Calculated properties

1. magnesium silicide (Mg2Si) (Fm-3m), (111) surface, 7.3-Å-thick slab: RPBE E_vac − E_VBM 3.31 eV
2. WSSe (P-3m1), sheet, thickness of 4 layers: PBE+D3(BJ) E_vac − E_VBM 4.44 eV
3. Cu3Al (Pmmn), (100) surface, 4.2 Å film: DFT (PBEsol) D(E) averaged from about 0.2 eV below to about 0.2 eV above E_F 0.429 states/eV per atom
4. yttrium scandium indium nitride (Y2ScInN4) (I-4m2), (100) surface, 9.6-Å-thick slab: PBE0+D3(BJ) E_vac − E_VBM 4.50 eV
5. scandium aluminum phosphide (ScAlP2) (P3m1): hybrid DFT (HSE06) calculated widest DOS gap near the Fermi level E_F 2.518 eV, calculated occupied-unoccupied gap 2.518 eV
6. AlB2P3 (P3m1), neutral antisite P on the B sublattice (site 2 of 2), vs. pure elements, 24 atoms/cell: PET-OMat-S+D3(BJ) (machine-learned potential) formation energy 2.04 eV
7. titanium orthosilicate (TiSiO4) (Cmmm), (010) surface, 9.5-Å-thick slab: MACE-MPA-0+D3(BJ) (machine-learned potential) surface energy σ 1.35 J m⁻²
8. Sn4Si7Ge (Cm): DFT (PBEsol) E_form 0.11 eV atom⁻¹
9. strontium platinum arsenide (SrPtAs) (P6_3/mmc), Ga-on-As substitution, 1/8 substitution: AM05 (remark: doubtful) D(E) averaged from about 0.4 eV below to about 0.4 eV above E_F 0.508 states/eV per atom
10. Mg2SnGeO6 (R3), neutral vacancy on the Sn sublattice, vs. pure elements, 40 atoms/cell: DFT (PBEsol) (remark: doubtful: it includes the strain energy of another functional's geometry) formation energy 10.12 eV
11. Si4Ge3C (P-43m): DFT (PBE) polycrystalline longitudinal sound velocity 6.803 km/s, transverse acoustic velocity v_T in polycrystalline form 4.078 km/s, Θ_D (elastic) 506.9 K
12. Hf3Zr intermetallic (Pmm2): DFT (PBE) D(E) averaged from about 0.4 eV below to about 0.4 eV above E_F 0.916 states/eV per atom
13. magnesium zinc telluride (MgZnTe2) (P3m1), (11-20) surface, 11.2-Å-thick slab: DFT (PBE) surface energy σ 0.23 J m⁻²
14. LiNiO6I (P312): DFT (PBE) (remark: without LO-TO splitting) highest optical phonon frequency at Γ 660 cm-1
15. MnO2, (100) film, about 9 Å thick, with Se for the outermost O: DFT (r2SCAN) D(E) averaged from about 0.2 eV below to about 0.2 eV above E_F 0.296 states/eV per atom, DOS spin polarization near E_F 80.40 %, highest spin moment of any atom 2.693 μ_B
16. BiSbI6 (P312), sheet, 1 layer thick: PBE+D3(BJ) calculated lowest direct bandgap 2.463 eV
17. 4H-tin disulfide, sheet, thickness of 2 layers: MACE-MPA-0+D3(BJ) (machine-learned potential) cleaving energy 0.37 J m⁻²
18. Sr4Hf2ZrTiO12 (P4/m): MACE-MPA-0+D3(BJ) (machine-learned potential) E_form -3.53 eV atom⁻¹
19. SnPbSi4Ge6 (Pm): DFT (PBE) D(E) averaged from about 0.4 eV below to about 0.4 eV above E_F 0.063 states/eV per atom
20. FeCoPt intermetallic (P3m1), (11-20) surface, 4.0-Å-thick slab: DFT (PBEsol) surface energy σ 2.39 J m⁻²
21. AuGa2 intermetallic, (111) film, ~7 Å thick, outermost Ga replaced by Ge: DFT (r2SCAN) D(E) averaged from about 0.2 eV below to about 0.2 eV above E_F 0.454 states/eV per atom
22. barium arsenide (Ba4As3) (I-43d), neutral vacancy on the Ba sublattice, arsenic-rich, 28 atoms/cell: MACE-MPA-0 (machine-learned potential) formation energy 1.68 eV
23. Sc4As3P (Pm-3m): DFT-LDA V/N 18.8 Å³/atom
24. Al3PAs2(010) slab (Imm2), 18.0-Å-thick slab: PW91 conduction band minimum below the vacuum level 4.46 eV
25. zinc-blende SiGe(110) slab, 9.9 Å slab, dangling bonds saturated with H: DFT (PBEsol) (remark: doubtful: it includes the strain energy of another functional's geometry) E_surf with the bulk solid and H2 molecules as reference states 0.287 J m⁻²
26. Ag2Cd (Immm), (110) surface, 9.8 Å film: vdW-DF-cx (remark: doubtful: it includes the strain energy of another functional's geometry) surface energy σ 1.05 J m⁻²
27. TiMo intermetallic (Cmmm): revPBE E_form -0.07 eV atom⁻¹
28. Ti2CuAl intermetallic (P4/mmm): PET-MAD-S 1.6 (machine-learned potential) bulk modulus 118 GPa
29. tin silicide (SnSi3) (P3m1), (11-20) surface, 4.0 Å slab, dangling bonds saturated with H: HSEsol calculated band-gap energy 3.44 eV
30. InGaO3 (R32), Hg substituting for Ga, 1 in 8: DFT (PBEsol) cell length a 5.325 Å, lattice parameter c 14.04 Å, average nearest-neighbor distance at the 6-coordinate dopant site 2.274 Å, volumetric strain based on volume per atom 2.495 %
31. L12-ordered Cu3Ag: EAM (force field) G_VRH 48.94 GPa, VRH-averaged elastic modulus E 132.0 GPa, mixing enthalpy (reference states: Ag and Cu, both in space group Fm-3m) 95.55 meV/atom, Poisson's ratio (Voigt–Reuss–Hill average) 0.349, polycrystalline longitudinal sound velocity 4.752 km/s, transverse acoustic velocity v_T in polycrystalline form 2.289 km/s
32. BiSb5Te9 (Cm), sheet, thickness of 2 layers: DFT-LDA calculated lowest direct bandgap 0.506 eV